Calculated properties

* RbMnSeCl$_{6}$ [#1]: r2SCAN+U+rVV10 effective hole mass 3° away from the [011] direction 1.7 mₑ, effective hole mass 4° away from the [01$\bar{1}$] direction 18 mₑ, m* of holes at 3° from the normal to (100) 43 mₑ
* neptunium titanium iodide NpTiI$_{6}$ [#162]: r2SCAN+U+rVV10 effective hole mass parallel to the ab plane 33 mₑ, hole effective mass along [001] 0.72 mₑ
* barium magnesium titanium nitride BaMg$_{3}$TiN$_{4}$ [#8]: r2SCAN hole effective mass perpendicular to the bc plane 1.1 mₑ, hole mass along the b-axis 2.0 mₑ, hole effective mass along [001] 3.5 mₑ
* cesium tantalum nickel selenide Cs$_{2}$TaNiSe$_{4}$ [#15]: r2SCAN+rVV10 hole mass along the b-axis 2.8 mₑ, m* of holes at 7° from the c-axis 20 mₑ
* BaPbP2O7 [Pnma]: r2SCAN a-axis hole effective mass 3.9 mₑ, hole mass along the b-axis 4.1 mₑ
* RbThTe$_{2}$Cl [#11]: r2SCAN+rVV10 m* of holes at 2° from the c-axis 0.73 mₑ, hole mass along the b-axis 1.8 mₑ, m* of holes at 2° from the normal to (100) 11 mₑ
* lithium cadmium aluminum telluride LiCd$_{2}$AlTe$_{4}$ [#82]: r2SCAN+rVV10 effective hole mass parallel to the ab plane 0.70 mₑ, hole effective mass along [001] 0.71 mₑ
* K2CeSi3O9 [P63/m]: r2SCAN effective hole mass parallel to the ab plane 18 mₑ, hole effective mass along [001] 1.6 mₑ